{"compound": "bare monoclinic HfO2(-111)", "system": "surface Hf atom (bonded to 6 O, and to O of the adsorbate; 1.3 Å below the adsorbate-free surface's top heavy atom; one of 2 alike) beside reacted acetylacetone (enol) (split into C5H7O2 (on Hf) and H (on O)), coverage 0.76 per nm²", "method": "r2SCAN ΔSCF on r2SCAN+rVV10 geometries", "remark": "its lab check passed, but had no case like this; other products may be lower; less sure for a transition metal in a compound", "Hf 4f7/2 binding energy shift relative to the substrate peak [eV]": 0.09, "initial-state part of BE(Hf 4f7/2) − BE(substrate Hf 4f7/2) [eV]": 0.03, "final-state (screening) contribution to the Hf 4f7/2 binding energy shift from the substrate line [eV]": 0.06}